Calculations on K₃Na₂Se₄I in R3m with HSE06, on r²SCAN+rVV10's cells yield a rate of change of the HSE06 band gap with pressure of -0.2 meV per GPa. With HSE06, on r²SCAN's cells, we obtain for K₂HgSn in Cmcm a rate of change of the HSE06 band gap with pressure of -56.4 meV per GPa. With HSE06, on r²SCAN's cells, we obtain for LiCu₃S₂ in P2₁ a rate of change of the HSE06 band gap with pressure of -111.5 meV per GPa. Calculations on KBaP in F-43m with HSE06, on r²SCAN's cells yield a rate of change of the HSE06 band gap with pressure of 84.4 meV per GPa.